First-principles data

We ran vdW-DF3-opt2 on In3GaAsSb3 (space group R3m, rhombohedral) and found that its calculated electronic band gap is 0.00 eV.